Ni$_{4}$Pt$_{3}$ (space group #139)
functional: r2SCAN
sizes of spin moments (with spin-orbit coupling, Ni): 0.88 μB
sizes of spin moments (with spin-orbit coupling, Pt): 0.21 μB
net spin moment (with spin-orbit coupling): 3.86 μB per formula unit

P$_{2}$S$_{7}$Tl$_{2}$Yb (space group #12)
functional: r2SCAN+rVV10
sizes of spin moments (with spin-orbit coupling, Yb): 0.61 μB

Co$_{2}$PdPt$_{2}$ (space group #12)
functional: r2SCAN
sizes of spin moments (with spin-orbit coupling, Co): 2.21 μB
sizes of spin moments (with spin-orbit coupling, Pd): 0.27 μB
sizes of spin moments (with spin-orbit coupling, Pt): 0.39 μB
net spin moment (with spin-orbit coupling): 5.20 μB per formula unit

Cl$_{6}$CsPaTl (space group #163)
functional: r2SCAN+rVV10
sizes of spin moments (with spin-orbit coupling, Pa): 0.85 μB
net spin moment (with spin-orbit coupling): 0.93 μB per formula unit

AgAlCr4Te8 (space group F-43m)
functional: r2SCAN+rVV10
sizes of spin moments (with spin-orbit coupling, Cr): 3.15 μB
sizes of spin moments (with spin-orbit coupling, Te): 0.13 μB
net spin moment (with spin-orbit coupling): 12.01 μB per formula unit

Ca2MnIrO6 (space group P21/m)
functional: r2SCAN+U
sizes of spin moments (with spin-orbit coupling, Mn): 3.35 μB
sizes of spin moments (with spin-orbit coupling, Ir): 0.68 μB
net spin moment (with spin-orbit coupling): 2.15 μB per formula unit

AgCl$_{6}$NpTl (space group #163)
functional: r2SCAN+U
sizes of spin moments (with spin-orbit coupling, Np): 2.74 μB
net spin moment (with spin-orbit coupling): 2.87 μB per formula unit

Br$_{6}$CsPuY (space group #163)
functional: r2SCAN+rVV10
sizes of spin moments (with spin-orbit coupling, Pu): 5.26 μB
net spin moment (with spin-orbit coupling): 5.85 μB per formula unit